First-principles data

clean TiN(100), surface Ti atom (bonded to 5 N, and to O of the adsorbate; 0.1 Å below the adsorbate-free surface's top heavy atom; one of 2 alike) beside intact adsorbed RuCpEt(CO)2, 0.86 nm⁻² coverage / PBEsol ΔSCF on r²SCAN+rVV10 geometries (remark: its lab check passed, but had no case like this) / Ti 2p3/2 binding energy shift relative to the substrate peak: 0.19 eV